{"formula": "NF3 adsorbed on α-quartz SiO2(0001) with 9.7 geminal silanols per nm²", "case": "coverage 0.70 per nm², intact", "xc": "r²SCAN+rVV10", "closest-contact distance between adsorbate N and surface H atoms not bonded to each other [Å]": 2.86, "largest F-N bond length change upon adsorption [Å]": -0.002}
{"formula": "InGaZnO4 (amorphous, low density, 5.53 g/cm³)", "case": "Zn atom (bonded to 4 O at 1.89 to 2.08 Å), sample 7, generated by quenching, no defect introduced", "xc": "r²SCAN with semicore states", "remark": "such values missed their lab check; a learned potential made the glass", "C_Q (e²qQ/h) of ⁶⁷Zn [MHz]": 22.2}